Within hybrid DFT (HSE06), Ba3SrRu2O9 in P-3m1 is found to have a calculated minimum direct energy gap of 2.65 eV.
Within hybrid DFT (HSE06), Tl2(SeO3)3 in P21/c is found to have a calculated minimum direct energy gap of 3.75 eV, a bandgap calculated with spin–orbit coupling (SOC) of 3.72 eV and a calculated Eg^dir (with SOC) of 3.75 eV.
SrYF5 in C2/c was studied in hybrid DFT (HSE06), where its calculated minimum direct energy gap equals 9.49 eV and its bandgap calculated with spin–orbit coupling (SOC) equals 9.49 eV.
tetragonal HgCuF₄ in I4/mcm was studied in DFT (r2SCAN), where its calculated minimum direct energy gap equals 1.78 eV and its bandgap calculated with spin–orbit coupling (SOC) equals 1.77 eV.
Within hybrid DFT (HSE06), triclinic GeTeSe in P1 is found to have a calculated minimum direct energy gap of 0.97 eV, a bandgap calculated with spin–orbit coupling (SOC) of 0.76 eV and a calculated Eg^dir (with SOC) of 0.88 eV.
cubic Sc₂MgO₄ in Fd-3m was studied in GW (G0W0 from r2SCAN), where its calculated minimum direct energy gap equals 6.81 eV, its quasiparticle weight at the valence band maximum equals 0.77 and its quasiparticle renormalization factor Z at the CBM equals 0.80.
Bi11Co2O20 in P1 was studied in hybrid DFT (HSE06), where its calculated minimum direct energy gap equals 2.23 eV and its bandgap calculated with spin–orbit coupling (SOC) equals 2.24 eV.
Tl2RaS2 in R-3m was studied in hybrid DFT (HSE06), where its calculated minimum direct energy gap equals 2.30 eV, its bandgap calculated with spin–orbit coupling (SOC) equals 2.06 eV and its calculated Eg^dir (with SOC) equals 2.06 eV.